* NaNb3O8 (Pmmn, orthorhombic), tantalum incorporated on the niobium sublattice (4-fold site), 1/12 substitution: r²SCAN (remark: doubtful: two programs disagree under PBEsol) substitutional energy -0.6 eV
* wurtzite-stannite Cu2CdSiSe4, carbon incorporated on the selenium sublattice (site 2 of 3), 1/16 substitution: SevenNet-0 (machine-learned potential) substitutional energy 2.8 eV
* 1T-TiS2 (P-3m1, trigonal), bromine incorporated on the sulfur sublattice, 1/18 substitution: PET-MAD-S 1.6+D3(BJ) (machine-learned potential) substitutional energy -0.5 eV
* Cu2ZnSiS2Te2 (C2, monoclinic), selenium incorporated on the tellurium sublattice, 1/8 substitution: BEEF-vdW (remark: doubtful: it includes the strain energy of another functional's geometry) substitutional energy -0.5 eV
* SrCaZnPAs (Cmc21, orthorhombic), indium incorporated on the zinc sublattice, 1/6 substitution: PET-MAD-S 1.6 (machine-learned potential) substitutional energy 0.5 eV
* Mg2YPt9 (P4/mmm, tetragonal), tin incorporated on the magnesium sublattice, 1/4 substitution: PET-MAD-S 1.6 (machine-learned potential) substitutional energy 0.8 eV
* CoSn2 (I4/mcm), Ti substituting for Co, 1 in 8: HSE06 substitutional energy -0.7 eV
* SnGeSi4 (P-3m1, trigonal), indium incorporated on the tin sublattice, 1/6 substitution: r²SCAN substitutional energy 0.1 eV
* YIr2GaSi (P4/nmm, tetragonal), scandium incorporated on the yttrium sublattice, 1/8 substitution: PET-MAD-S 1.6 (machine-learned potential) substitutional energy 0.6 eV
* TiAg3Zn12 (P4/mmm, tetragonal), cadmium incorporated on the silver sublattice (site 1 of 2), 1/6 substitution: r²SCAN substitutional energy 0.5 eV
* HfSe3 (P21/m, monoclinic), silver incorporated on the selenium sublattice (site 2 of 3), 1/24 substitution: rVV10 (remark: doubtful) substitutional energy 0.4 eV
* V2Al3 (P4/m, tetragonal), germanium incorporated on the aluminum sublattice (next to 6 Al and 6 V), 1/18 substitution: PBEsol substitutional energy 0.1 eV
* Ag3SO4F (P-43m, cubic), cadmium incorporated on the silver sublattice, 1/12 substitution: r2SCAN+D4 (remark: doubtful) substitutional energy -0.9 eV
* LaAgSeTe (P21/c), S substituting for Te, 1 in 8: PET-MAD-S 1.6 (machine-learned potential) substitutional energy -0.4 eV
* B5N3P2 (Imm2, orthorhombic), silicon incorporated on the boron sublattice (next to 4 N), 1/35 substitution: PET-OMat-S+D3(BJ) (machine-learned potential) substitutional energy 0.7 eV
* CdTe, tin incorporated on the cadmium sublattice, 1/16 substitution: HSE06 (remark: doubtful: it includes the strain energy of another functional's geometry) substitutional energy 1.5 eV
* TiSn3S7Te (P3m1, trigonal), arsenic incorporated on the sulfur sublattice (site 2 of 7), 1/21 substitution: r²SCAN (remark: doubtful: it includes the strain energy of another functional's geometry) substitutional energy 2.0 eV
* hP12-WB2 (P63/mmc), Ir substituting for W, 1 in 16: PBEsol substitutional energy 1.8 eV
* Co23B6 (Fm-3m, cubic), antimony incorporated on the cobalt sublattice (next to 3 B), 1/23 substitution: PBEsol substitutional energy 2.4 eV
* Sr4Hf3ZrO12 (P-1, triclinic), nitrogen incorporated on the oxygen sublattice (site 6 of 6), 1/24 substitution: r²SCAN substitutional energy 5.6 eV
* InGa4P4As (Imm2), Mg substituting for Ga (site 3 of 4), 1 in 12: HSE06 (remark: doubtful: it includes the strain energy of another functional's geometry) substitutional energy 0.8 eV
* NbS (P3m1, trigonal), vanadium incorporated on the niobium sublattice, 1/18 substitution: optB88-vdW (remark: doubtful: it includes the strain energy of another functional's geometry) substitutional energy 0.2 eV
* Y2AuIn8 (Cmmm, orthorhombic), zirconium incorporated on the yttrium sublattice, 1/6 substitution: r²SCAN (remark: doubtful) substitutional energy 1.3 eV
* Ti2Pd3 (C2/m, monoclinic), aluminum incorporated on the palladium sublattice (next to 7 Pd and 5 Ti), 1/18 substitution: HSE06 substitutional energy 0.2 eV